Simulation summary

NaZn4As3 in R-3m, +1.6% uniaxial strain along [11-20]
functional: rMS-RPBEl
density of states N(E) averaged over approximately EF ± 0.2 eV: 0.033 states/eV per atom

tetragonal W₇Ge in I4/mmm, #139
functional: SOGGA11
density of states N(E) averaged over approximately EF ± 0.2 eV: 0.533 states/eV per atom

orthorhombic NiLaLi₂ in Cmcm, #63, in the Mg₂LaNi lattice
functional: BEEF-vdW
density of states N(E) averaged over approximately EF ± 0.2 eV: 0.867 states/eV per atom

hexagonal WMnC₂ in P6₃/mmc, #194, in the MnWN₂ lattice
functional: WC
density of states N(E) averaged over approximately EF ± 0.2 eV: 0.489 states/eV per atom
largest on-site spin moment: 0.549 μB